## cubic Co4HfIn4Pt4Zr3 (P-43m, cubic)
MACE-MPA-0 (machine-learned potential) results
formation energy from the elements: -0.52 eV per atom

## ZrFe5B2 (Immm), spins ferromagnetic
DFT (r2SCAN) results
formation energy from the elements: -0.29 eV per atom

## Hf2CoIn (P4/mmm), spins ferromagnetic
DFT (PBEsol) results
formation energy from the elements: -0.27 eV per atom

## orthorhombic Hf4InSn (Cmmm, orthorhombic)
DFT (r2SCAN) results
formation energy from the elements: -0.26 eV per atom

## cubic GeNNd3 (Pm-3m, cubic)
DFT (PBEsol) results
formation energy from the elements: -1.03 eV per atom

## cubic F3HgK (Pm-3m, cubic)
LDA+SOC results
remark: doubtful: it includes the strain energy of another functional's geometry
formation energy from the elements: -2.07 eV per atom

## Ga3BN2P2 (P3m1)
DFT (PBEsol) results
formation energy from the elements: -0.30 eV per atom

## MnFePt4Ga2 (P4/mmm)
DFT (PBEsol) results
formation energy from the elements: -0.45 eV per atom

## tetragonal Br5Cs2Sc (P4/mmm, tetragonal)
rSCAN results
remark: doubtful: it includes the strain energy of another functional's geometry
formation energy from the elements: -2.15 eV per atom

## tetragonal BiGa2Sb (P-4m2, tetragonal), P-4m2 ordered phase, 17% dissimilar pairs
PET-MAD-S 1.6 (machine-learned potential) results
formation energy from the elements: -0.13 eV per atom

## orthorhombic ordered Ta0.5Nb0.5Al3 (Cmmm, orthorhombic)
PET-OMAD-S (machine-learned potential) results
formation energy from the elements: -0.37 eV per atom

## orthorhombic AsLu8PS4 (Amm2, orthorhombic)
DFT (PBEsol) results
formation energy from the elements: -1.51 eV per atom

## orthorhombic Al4CuMn3 (Pmmm, orthorhombic)
PET-OMat-S (machine-learned potential) results
formation energy from the elements: -0.25 eV per atom

## monoclinic ordered Al2S0.5Se2.5 (C2/m, monoclinic)
AM05 results
remark: doubtful: it includes the strain energy of another functional's geometry
formation energy from the elements: -0.77 eV per atom

## Ba2CaMgCd2N2As2 (Cm)
DFT (LDA) results
remark: doubtful: it includes the strain energy of another functional's geometry
formation energy from the elements: -0.86 eV per atom

## trigonal CCr4OZn2 (P-3m1, trigonal)
DFT (r2SCAN) results
remark: not the ground state; doubtful
formation energy from the elements: -0.12 eV per atom

## tetragonal Ga2Hf3 (P4/mbm, tetragonal)
hybrid DFT (HSE06) results
remark: doubtful: it includes the strain energy of another functional's geometry
formation energy from the elements: -0.49 eV per atom

## hexagonal As2Ba3P (P-62m, hexagonal)
DFT (r2SCAN) results
formation energy from the elements: -1.28 eV per atom

## ScAgLiAl (F-43m)
hybrid DFT (HSE06) results
formation energy from the elements: -0.37 eV per atom

## HfNiGe (P4/nmm)
DFT (PBEsol) results
formation energy from the elements: -0.76 eV per atom

## SbAsTe3 (C2/m)
optB86b-vdW results
formation energy from the elements: -0.05 eV per atom

## Fe3Cu (Pm-3m)
DFT (PBEsol) results
formation energy from the elements: 0.14 eV per atom

## monoclinic AgIn2KO2 (Cm, monoclinic)
LAK results
remark: doubtful: it includes the strain energy of another functional's geometry
formation energy from the elements: -1.11 eV per atom

## cubic ordered Al0.5Ga0.5 (Pm-3m, cubic)
RPA@r2SCAN results
formation energy from the elements: 0.11 eV per atom